Computed values

According to GGA-PBEsol, Fr$_2$Se$_3$ (Cmc2$_1$) has a transverse elastic wave velocity in the polycrystal of 1.025 km s⁻¹ and a θ$_D$ from elastic constants of 101.3 K.
At the PET-OMat-S (machine-learned potential) level, Hf$_2$MnO$_3$ (P-62c) shows a transverse elastic wave velocity in the polycrystal of 2.691 km s⁻¹ and a θ$_D$ from elastic constants of 387.4 K.
According to PET-OMat-S (machine-learned potential), Ni4Bi2Sb2AsP3 (P1) has a transverse elastic wave velocity in the polycrystal of 2.239 km s⁻¹ and a θ$_D$ from elastic constants of 285.4 K.
At the EAM (force field) level, CoNi$_4$PdPt$_3$ (Fmm2) shows a transverse elastic wave velocity in the polycrystal of 1.968 km s⁻¹ and a θ$_D$ from elastic constants of 284.9 K.
At the SevenNet-0 (machine-learned potential) level, Cd$_5$Hg$_4$S$_6$Te$_4$Zn (Cm) shows a transverse elastic wave velocity in the polycrystal of 1.344 km s⁻¹ and a θ$_D$ from elastic constants of 146.0 K.
At the MACE-MPA-0 (machine-learned potential) level, TiNiAl3 (Cmcm) (remark: doubtful: it relaxed to a cell whose proportions differ from the given one's by over 8%) shows a transverse elastic wave velocity in the polycrystal of 3.097 km s⁻¹ and a θ$_D$ from elastic constants of 423.1 K.
According to GGA-PBEsol, BaFe2H6 (P6/mmm) has a transverse elastic wave velocity in the polycrystal of 2.802 km s⁻¹ and a θ$_D$ from elastic constants of 433.5 K.
At the GGA-PBEsol level, IrLa$_3$O$_7$ (Cmcm) shows a transverse elastic wave velocity in the polycrystal of 2.785 km s⁻¹ and a θ$_D$ from elastic constants of 382.5 K.
According to Stillinger-Weber (force field), Zn3Hg5Se4Te4 (Cm) has a transverse elastic wave velocity in the polycrystal of 1.627 km s⁻¹ and a θ$_D$ from elastic constants of 177.6 K.
At the GGA-PBEsol level, FrGaSSe (P-1) shows a transverse elastic wave velocity in the polycrystal of 1.171 km s⁻¹ and a θ$_D$ from elastic constants of 121.8 K.
At the r²SCAN level, GeS$_3$Sc$_5$Se$_2$ (C2/m) shows a transverse elastic wave velocity in the polycrystal of 3.704 km s⁻¹ and a θ$_D$ from elastic constants of 443.9 K.
According to MACE-MPA-0 (machine-learned potential), La$_5$NbO$_{12}$Ta (C2) has a transverse elastic wave velocity in the polycrystal of 2.739 km s⁻¹ and a θ$_D$ from elastic constants of 364.8 K.
At the SevenNet-l3i5 (machine-learned potential) level, B$_3$CCr$_8$ (P422) shows a transverse elastic wave velocity in the polycrystal of 4.279 km s⁻¹ and a θ$_D$ from elastic constants of 676.6 K.
According to PET-OMat-S (machine-learned potential), SSe$_3$V$_4$ (Pm) has a transverse elastic wave velocity in the polycrystal of 2.959 km s⁻¹ and a θ$_D$ from elastic constants of 391.3 K.
At the r²SCAN level, AuCuIr$_4$Zn$_6$ (C2/m) shows a transverse elastic wave velocity in the polycrystal of 2.328 km s⁻¹ and a θ$_D$ from elastic constants of 324.6 K.
At the GGA-PBEsol level, AlCaN$_3$Si (P2$_1$) shows a transverse elastic wave velocity in the polycrystal of 5.338 km s⁻¹ and a θ$_D$ from elastic constants of 779.9 K.